At the r²SCAN level, rhombohedral Sc₂SiTe (R-3m) shows a lattice parameter a of 3.996 Å and a unit-cell edge length c of 20.11 Å. According to PBEsol, orthorhombic ScAgSnS₄ (Imma) has a lattice parameter a of 7.472 Å, a lattice parameter b of 7.586 Å, a unit-cell edge length c of 10.68 Å, a mass density of 4.384 g/cm³, a mean nearest-neighbour (NN) spacing of 2.490 Å and an average bond length from Ag to its 4 closest atoms of 2.466 Å. According to r²SCAN, Co substituting for Ni in Na2NiO2 (Cmc21) (1 in 6) has a lattice parameter a of 2.829 Å, a lattice parameter b of 10.09 Å, a unit-cell edge length c of 8.261 Å, a ⟨dNN⟩ (dopant site, 4-fold coordination) of 1.955 Å and a volumetric strain based on volume per atom of 1.343 %. According to r²SCAN, tetragonal Fe₇Co₅Ni₂ (P4/mmm) (remark: doubtful) has a lattice parameter a of 2.834 Å and a unit-cell edge length c of 19.96 Å. According to r²SCAN, a Pb-for-Sn substitution in rhombohedral Na₃Sn₂F₆Cl (R-3c) (1 in 4) has a lattice parameter a of 5.719 Å, a unit-cell edge length c of 43.38 Å, a ⟨dNN⟩ (dopant site, 3-fold coordination) of 2.200 Å and a volumetric strain based on volume per atom of 0.807 %. According to r²SCAN, tetragonal Co₅Sn₇ (I4mm) has a lattice parameter a of 8.213 Å and a unit-cell edge length c of 6.201 Å. At the r²SCAN level, Te substituting for Pb in PbO2 (Pnma) (1 in 8) shows a lattice parameter a of 8.223 Å, a lattice parameter b of 3.579 Å, a unit-cell edge length c of 5.624 Å, a ⟨dNN⟩ (dopant site, 7-fold coordination) of 2.147 Å and a volumetric strain based on volume per atom of 3.333 %. According to HSE06, trigonal Ba₂SH₂ (P-3m1) has a lattice parameter a of 4.502 Å, a unit-cell edge length c of 7.318 Å, a mass density of 3.992 g/cm³, a mean nearest-neighbour (NN) spacing of 2.803 Å and a shortest interatomic distance d_min of 2.708 Å. According to HSE06, a Se-for-O substitution (3-fold site) in rhombohedral HfNb₃O₆ (R-3) (1 in 24) has a lattice parameter a of 8.200 Å, a unit-cell edge length c of 14.61 Å, a ⟨dNN⟩ (dopant site, 3-fold coordination) of 2.538 Å and a volumetric strain based on volume per atom of 2.497 %. According to PBEsol, Ge7S2Se2Te3 (Cm) has a lattice parameter a of 7.137 Å, a lattice parameter b of 3.995 Å and a unit-cell edge length c of 22.79 Å. At the r²SCAN level, AgCu2 (I4/mmm) shows a lattice parameter a of 2.753 Å, a unit-cell edge length c of 10.66 Å, a mass density of 9.659 g/cm³, a mean nearest-neighbour (NN) spacing of 2.561 Å and a shortest interatomic distance d_min of 2.484 Å. At the r²SCAN level, a Hf-for-W substitution in alpha-WO₃ (P4/nmm) (1 in 8) shows a lattice parameter a of 5.383 Å, a unit-cell edge length c of 3.938 Å, a ⟨dNN⟩ (dopant site, 5-fold coordination) of 2.021 Å and a volumetric strain based on volume per atom of 2.337 %. At the r²SCAN level, Ti2VSi3 (Amm2) shows a lattice parameter a of 3.563 Å, a lattice parameter b of 3.741 Å and a unit-cell edge length c of 12.47 Å. According to PBEsol, rhombohedral AcOH (R-3m) has a lattice parameter a of 4.163 Å, a unit-cell edge length c of 20.62 Å, a mass density of 7.856 g/cm³, a mean nearest-neighbour (NN) spacing of 2.538 Å and a shortest interatomic distance d_min of 2.486 Å. According to r²SCAN, a Fe-for-Co substitution (next to 9 Co and 3 Ni) in rhombohedral Co₃Ni₂Cu₃ (R3m) (8.33% Fe) has a lattice parameter a of 2.479 Å, a unit-cell edge length c of 49.54 Å, a ⟨dNN⟩ (dopant site, 12-fold coordination) of 2.475 Å and a volumetric strain based on volume per atom of 0.394 %. According to r²SCAN, triclinic Sr₃PdGa₃ (P-1) has a lattice parameter a of 4.432 Å, a lattice parameter b of 6.312 Å and a unit-cell edge length c of 14.91 Å. At the r²SCAN level, Ge substituting for Ga (site 3 of 4) in Ga7AsSb6 (Imm2) (1 in 14) shows a lattice parameter a of 4.316 Å, a lattice parameter b of 30.14 Å, a unit-cell edge length c of 6.075 Å, a ⟨dNN⟩ (dopant site, 4-fold coordination) of 2.694 Å and a volumetric strain based on volume per atom of 1.174 %. According to PBEsol, a Mn-for-Hf substitution in trigonal ordered Hf₀.₅Ti₁.₅C (P-3m1) (16.7% Mn) has a lattice parameter a of 6.137 Å, a unit-cell edge length c of 4.956 Å, a ⟨dNN⟩ (dopant site, 3-fold coordination) of 1.961 Å and a volumetric strain based on volume per atom of -2.145 %. At the r²SCAN level, a Ni-for-Si substitution (site 1 of 2) in 4H-SiC (25% Ni) shows a lattice parameter a of 3.068 Å, a unit-cell edge length c of 10.15 Å, a ⟨dNN⟩ (dopant site, 4-fold coordination) of 1.912 Å and a volumetric strain based on volume per atom of 0.220 %. At the r²SCAN level, monoclinic In₃Ga₄AlSb₈ (Pm) shows a lattice parameter a of 7.727 Å, a lattice parameter b of 4.449 Å and a unit-cell edge length c of 14.76 Å. According to r²SCAN, rhombohedral Pd₅Sn (R32) has a lattice parameter a of 4.836 Å and a unit-cell edge length c of 13.89 Å. According to r²SCAN, Au substituting for Ag (next to 8 Ag, 2 In and 2 Sb) in Ag6InSb (P4/mmm) (1 in 24) has a lattice parameter a of 4.182 Å, a unit-cell edge length c of 8.629 Å, a ⟨dNN⟩ (dopant site, 12-fold coordination) of 2.992 Å and a volumetric strain based on volume per atom of -0.008 %. At the r²SCAN level, Zn substituting for Co (site 1 of 3) in La2Co3NiSi4 (C222) (1 in 9) shows a lattice parameter a of 5.767 Å, a lattice parameter b of 5.772 Å, a unit-cell edge length c of 9.872 Å, a ⟨dNN⟩ (dopant site, 4-fold coordination) of 2.460 Å and a volumetric strain based on volume per atom of 1.059 %. According to HSE06, monoclinic Ba₆Mn₆Zn₆Se₁₇S (Cm) (remark: not the ground state) has a lattice parameter a of 14.06 Å, a lattice parameter b of 12.39 Å and a unit-cell edge length c of 10.41 Å. According to r²SCAN, Ge substituting for As (site 1 of 4) in CdIn4As4Se (R3m) (1 in 16) has a lattice parameter a of 4.312 Å, a unit-cell edge length c of 53.34 Å, a ⟨dNN⟩ (dopant site, 4-fold coordination) of 2.627 Å and a volumetric strain based on volume per atom of 0.141 %. At the r2SCAN+D3(BJ) level, monoclinic Hf₂ZrTaSe₈ (Pm) shows a lattice parameter a of 6.199 Å, a lattice parameter b of 3.679 Å, a unit-cell edge length c of 12.78 Å, a mass density of 7.187 g/cm³, a mean nearest-neighbour (NN) spacing of 2.632 Å and a ∠(a, c) of the conventional cell of 90.06 deg. According to r²SCAN, a Zn-for-Cu substitution in trigonal Cu₂Al₃ (P-3m1) (1 in 12) has a lattice parameter a of 4.113 Å, a unit-cell edge length c of 5.012 Å, a ⟨dNN⟩ (dopant site, 11-fold coordination) of 2.660 Å and a volumetric strain based on volume per atom of 1.041 %. At the r²SCAN level, Ti2B3 (C2/c) shows a lattice parameter a of 3.238 Å, a lattice parameter b of 19.00 Å and a unit-cell edge length c of 3.031 Å. According to r²SCAN, a W-for-Mo substitution (site 1 of 4) in tetragonal TaMo₃ (P4/mmm) (1 in 24) has a lattice parameter a of 3.180 Å, a unit-cell edge length c of 12.79 Å, a ⟨dNN⟩ (dopant site, 8-fold coordination) of 2.771 Å and a volumetric strain based on volume per atom of 0.066 %. At the r²SCAN level, a Zn-for-Ag substitution in triclinic CaAu₁₀Ag₂ (P-1) (1 in 4) shows a lattice parameter a of 5.599 Å, a lattice parameter b of 7.157 Å, a unit-cell edge length c of 7.266 Å, a ⟨dNN⟩ (dopant site, 10-fold coordination) of 2.743 Å and a volumetric strain based on volume per atom of -0.970 %. At the r²SCAN level, tetragonal Sc₃RhGa₂ (P4/mmm) shows a lattice parameter a of 3.310 Å, a unit-cell edge length c of 9.831 Å, a mass density of 5.815 g/cm³, a mean nearest-neighbour (NN) spacing of 2.843 Å and a shortest interatomic distance d_min of 2.801 Å. At the HSE06 level, a S-for-O substitution in rhombohedral K₂H₆PbO₆ (R-3) (1 in 24) shows a lattice parameter a of 7.007 Å, a unit-cell edge length c of 12.46 Å, a mean shortest interatomic distance from the doping site of 1.974 Å and a volumetric strain based on volume per atom of 4.913 %.